First-principles data

C15 HfW2 in Fd-3m, No. 227 (+1% uniaxial deformation along [111]) was studied in r2SCAN meta-GGA, where its electrical resistivity at 300 K equals 10.7 μΩ-cm. PbTiO3 in P4mm (at 12 GPa) was studied in DFT (PBEsol), where its orientationally averaged effective hole mass (harmonic average) equals 0.399 m_e, its isotropic shear modulus μ (Hill approximation) equals 90.17 GPa, its E_Hill equals 237.0 GPa, its stiffness matrix element C11 equals 388.8 GPa and its stiffness matrix element C12 equals 156.7 GPa. When PbTiO3 (P4mm) at ambient pressure is measured, the Young's modulus is 81 GPa (298 K) and the C11 is 235 GPa (single crystal, Brillouin scattering). When PbTiO3 (tetragonal, P4mm) at ambient pressure is measured, the C12 is 90 GPa. Within DFT (PBEsol), NaCl-type CaSe ((001)-plane biaxial strain: -1%) is found to have a calculated bandgap of 1.82 eV. Experimentally, unstrained CaSe (NaCl structure, Fm-3m) has a band gap of 3.85 eV (2 K, indirect, X-Gamma). Within r2SCAN meta-GGA, tetragonal HfSiC2 in P-4m2, No. 115 ((001)-plane biaxial strain: +0.75%) is found to have a lattice strain perpendicular to the (001) planes of -0.664 %. Within DFT (PBEsol), tetragonal YOs2Si2 in I4/mmm, No. 139 is found to have a ρλ along the c-axis of 8.705 10⁻¹⁶ Ω m². Within HSE06@PBE, tetragonal LaOCl in P4/nmm, No. 129 is found to have a calculated bandgap of 6.34 eV. diamond cubic Sn ((001)-plane biaxial strain: +1.5%) was studied in r2SCAN meta-GGA, where its density equals 5.480 g/cm^3, its mean nearest-neighbour distance equals 2.859 angstrom, its shortest Sn nearest-neighbour distance equals 2.859 angstrom, its longest Sn–X distance (X = first-shell neighbor) equals 2.859 angstrom and its lattice strain perpendicular to the (001) planes equals -1.422 %. In experiments on unstrained Sn (grey, cubic, Fd-3m), the density is 5.8 g/cm³ (298 K). Within HSE06@PBE, hexagonal La2O2S ((0001)-plane biaxial strain: +0.8%) is found to have a calculated bandgap of 4.44 eV.